tetragonal stannous sulfide in #129, (001) slab, 23.0 Å thick by GGA-PBEsol -> calculated band gap 0.6 eV; vs expt.: bulk SnS (orthorhombic distorted rocksalt): band gap = 1.1 eV
CuGa2AsSe2 in Cmc21, (010) surface, 6.8 Å film by vdW-DF -> ionization energy 5.2 eV